Calculated properties

Sc3SiS2 in Immm, No. 71 by WC → density of states within about 0.4 eV of the Fermi level 0.333 states/eV per atom
Mg5Ni in P-62m, No. 189, Sn_Mg (next to 10 Mg and 2 Ni), site fraction 1/30 by r²SCAN+rVV10 → density of states within about 0.4 eV of the Fermi level 0.388 states/eV per atom
La4Ga3Sn in Pmm2, No. 25, neutral Vac_Sn, 32 atoms/cell by HSE06 → density of states within about 0.4 eV of the Fermi level 0.810 states/eV per atom
Pd2Ge3 in Pnma, No. 62, Co_Pd (6-fold site), 12.5% Co doping by optB88-vdW → density of states within about 0.4 eV of the Fermi level 0.332 states/eV per atom
FeRhNi2 in P4/mmm, No. 123 by HSE06 → density of states within about 0.4 eV of the Fermi level 0.368 states/eV per atom, spin polarisation near the Fermi level -31.71 %, largest spin moment on one atom 3.518 μB
Rh2CoAl4 in P4/mmm, No. 123, neutral Rh_Co, 28 atoms/cell by PBEsol → density of states within about 0.4 eV of the Fermi level 0.438 states/eV per atom
Sr2MgPd4Si3 in P-4m2, Pb substituting for Si (4-fold site), 1 in 12 by rev-vdW-DF2 → density of states within about 0.4 eV of the Fermi level 0.514 states/eV per atom
C14 Laves phase TaCo2 by LDA → density of states within about 0.4 eV of the Fermi level 1.487 states/eV per atom, spin polarisation near the Fermi level -8.21 %, largest spin moment on one atom 0.660 μB
Fe3Co4NiB4 in Amm2, No. 38, Zn_Fe (next to 4 B, 6 Co, 4 Fe and 1 Ni), site fraction 1/9 by HSE06 → density of states within about 0.4 eV of the Fermi level 0.262 states/eV per atom, spin polarisation near the Fermi level -15.26 %, net spin moment of the cell 40.22 μB, largest spin moment on one atom 2.989 μB
BaCaZnIn in F-43m, No. 216, neutral Ba_Ca, 32 atoms/cell by SOGGA → density of states within about 0.4 eV of the Fermi level 0.730 states/eV per atom
V3Mo2Pd in P4/mmm, Ti substituting for V (next to 4 Mo, 4 Pd and 6 V), 1 in 12 by r²SCAN → density of states within about 0.4 eV of the Fermi level 0.902 states/eV per atom
Pd3NiGe4 in Pm, As substituting for Ge (next to 2 Ge, 2 Ni and 4 Pd), 1 in 16 by PBEsol → density of states within about 0.4 eV of the Fermi level 0.318 states/eV per atom